{"compound": "As2Te2Se", "space_group": "R-3m", "method": "r2SCAN, of the electrons alone", "birefringence": 2.163, "refractive index": 5.740}
{"compound": "1T-SnS₂", "method": "HSE06+D3", "formation energy [eV per atom]": -0.5, "measured": "formation enthalpy = -167 kJ/mol (298 K)"}
{"compound": "NbPt₂", "space_group": "Immm", "method": "r2SCAN meta-GGA", "magnetic moment [μB per atom]": 0.0}
{"compound": "KVO2F2", "space_group": "P21/m", "method": "the Bethe-Salpeter equation (on r2SCAN's bands)", "total oscillator strength of the first bright exciton [per nm³]": 2.90, "height of the lowest singlet exciton above the lowest triplet [meV]": 120.1, "best-polarised oscillator strength of the first bright exciton [per nm³]": 8.7, "binding energy of the lowest singlet exciton by the Bethe-Salpeter equation [eV]": 1.878, "height of the first bright exciton above the lowest singlet [meV]": 0.000}
{"compound": "Rb2HfI6", "space_group": "P4/mnc", "method": "r2SCAN+rVV10", "mean mass of the heavier carrier [mₑ]": 1.38, "ratio of the heavier carrier's mean mass to the lighter one's": 1.03}
{"compound": "Li2PtSe3", "space_group": "C2/m", "method": "r2SCAN, of the electrons alone, at long wavelengths", "birefringence": 0.569, "refractive index": 3.290}
{"compound": "tetragonal TlInTe₂", "space_group": "I4/mcm", "method": "HSE06 hybrid DFT", "calculated least direct gap [eV]": 1.21}
{"compound": "Sr₂H₂IBr", "space_group": "P4mm", "method": "r2SCAN+rVV10", "density [g/cm³]": 4.50, "energy above competing phases [meV/atom]": 6, "cohesive energy [eV/atom]": 3.42}